Calculations on N on O's site next to Si on In's site in bixbyite In2O3 (space group Ia-3) (charge +1, spin 1/2, on the In site with 6 O at a mean 2.19 Å, about C1 symmetry, nucleus: In with 1 N at 2.12 Å and 4 O at 2.17 to 2.22 Å, 2.12 Å from the atom with the most spin) with DD-PBE0 on HSE06 geometries (remark: this charge is never the stable one; the sign means little, as η is near 1) yield a C_Q(¹¹⁵In) of 305 MHz.